Calculated properties

Compound; Case; Theory; Remark; Result
Si–C bond cleavage by HF in the low-k organosilicate cluster model Si(CH3)(OH)2-CH3 in aqueous solution; 3 additional explicit solvent waters, etchant standard state 1 mol/L, alternative (non-minimum) pathway, dissociative; LC-ωPBE-D3(BJ)/SMD//B3LYP-D4; "this method missed its lab check; rough, as a constrained structure stands in for a saddle"; Gibbs energy of activation at 25 °C taken as the largest increase from the reactants or any preceding minimum 168.8 kJ mol⁻¹
polar orthorhombic Pca21 phase of HfO2 in which yttrium replaces 12.5% of the cations, filling consecutive cation planes normal to c one at a time, and 3.12% of the oxygen atoms are removed for charge balance; uniform P → −P switching, O through the cation planes via Pbcm, unstressed Hf28Y4O62 cell; r2SCAN; "the same calculation in r2SCAN+rVV10 missed its lab check; a more distorted form of the stress-free polar phase is lower; includes an atom's hop to another site; real films switch at far lower fields"; "forward intrinsic coercive field (maximum-slope estimate from the switching path) 21.6 MV/cm; intrinsic Ec from the steepest slope of the path (backward) 22.3 MV/cm"